1. orthorhombic Mg3SiSe4Cl2 [Pnma]: r2SCAN D_calc 3.51 g/cm3, formation energy with respect to competing phases 7 meV/atom, cohesive energy (E_coh) 3.65 eV/atom
2. Rb3IrO4 [I4/mmm]: PBE maximum on-site magnetic moment 0.65 Bohr magnetons, saturation magnetic polarisation Js 0.00 T, energy gain of the FM state over the most stable alternative spin configuration -1.9 meV per magnetic atom